Computed values

We ran WC on MgPd3Au3 (10-10) (P63/m) (film 12.8 angstroms in thickness) (remark: doubtful: it includes the strain energy of another functional's geometry) and found that its surface energy per unit area is 1.63 J/m². When a V_Al^0 center (13-fold site) in Ti6Ru7Al16 (Fm-3m) (supercell size: 29 atoms) is calculated with rev-vdW-DF2, the density of states within about 0.4 eV of the Fermi energy is 0.626 states/eV per atom. When a film with its surfaces parallel to the (101) planes of Sr2YCu3O6 (approximately 11 Å thick, indexed in the ordered unit cell, with Au on the outermost Cu sites) is calculated with PBEsol, the nearest-neighbor distance averaged over all atoms is 2.001 Å, the thickness excluding van der Waals radii is 12.72 Å and the nearest-neighbor distance between a substituted site and the rest of the film is 1.948 Å. We ran r2SCAN on Ga2Ti2O7 (P21/c) and found that its reciprocal of the direction-averaged inverse hole effective mass is 1.609 m₀.